Computed values

GGA-PBEsol gives N6Ta5 [P63/mcm, #193] (-2% biaxial strain parallel to (0001)) a lattice constant a of 5.068 Å, a lattice constant c of 10.49 Å, a density of 14.07 g/cm³, a mean distance to the nearest neighbour of 2.124 Å, a shortest distance from N to its first shell of neighbours of 2.115 Å and a longest distance from N to its first shell of neighbours of 2.175 Å. Experimentally, unstrained N6Ta5 (hexagonal, P63/mcm) has a = 5.213, c = 10.426 Å.